- aqueous conversion of [CdCl2(OH)(H2O)2]⁻ (trigonal bipyramidal, singlet) to [CdCl2(OH)]⁻ (trigonal planar, singlet), water gained or lost referenced to the liquid: PBE0-D3(BJ)/SMD//B3LYP-D4 with no outer waters (remark: not checked against measurements) ΔG⦵ at 25 °C -6.4 kJ mol⁻¹
- amorphous TiO2 with 4.1 OH per nm², carrying the product of O-H* + MoO2Cl2 → O-MoO2Cl* + HCl, H2 adsorbed, 1.46 nm² cell: r²SCAN+rVV10 (remark: not checked against measurements; one patch of a glass that a learned potential made; the precursor's own reaction is doubtful) molecular ΔE_ads (negative for binding) -0.04 eV
- clean Si0.5Ge0.5(001)-(2×1) at the in-plane lattice constant of Si (−2.0% strain), reaction SiH2Cl2(g) → SiHCl2* + H* (dissociative adsorption; SiHCl2 goes to the Si atom and H to the Ge atom) at the two atoms of one dimer (bare Si and bare Ge), in-plane supercell area 2.36 nm²: transition-state theory on rev-vdW-DF2//r²SCAN+rVV10 (remark: r2SCAN+rVV10 missed its lab check on barriers; one random arrangement of the alloy) log₁₀ of the rate of crossing the barrier from the gas, per free site, in s⁻¹, at p = 1 Torr and T = 400 °C 0.2, log₁₀ of the rate of crossing the barrier from the gas, per free site, in s⁻¹, at p = 1 Torr and T = 600 °C 0.5, log₁₀ of the rate of crossing the barrier from the gas, per free site, in s⁻¹, at p = 1 Torr and T = 800 °C 0.7, log₁₀ of the rate of crossing the barrier from the gas, per free site, in s⁻¹, at p = 1 Torr and T = 1000 °C 0.9, log10 of the rate constant in s⁻¹ from the adsorbed state at 400 °C 8.3, log10 of the rate constant in s⁻¹ from the adsorbed state at 600 °C 9.2
- amorphous oxide with a metal composition of In:Ga:Zn = 1:3:2, O atom (bonded to 2 Ga and 1 Zn; 2.58 Å from the defect) at an O vacancy (charge 0; the missing O was bonded to 2 Ga and 1 Zn; nearest metals Ga at 1.5 Å, Ga at 1.8 Å, Zn at 2.7 Å, Ga at 3.4 Å and Zn at 3.5 Å): r2SCAN (remark: not checked against measurements; a learned potential made the glass; with the core hole its sign may differ) ΔE_B(O 1s, initial state) with respect to the pristine-film O average 0.16 eV, initial-state O 1s core-level shift (CLS) from the same atom's binding energy in the pristine structure 0.14 eV